[PBE+D3] rock-salt LaS [Fm-3m]: E_form = -2.27 eV per atom [observed: formation enthalpy = -109 kcal/mol (298 K)]
[HSEsol] Hg7InS6Cl5 [#2]: E_form = -0.57 eV per atom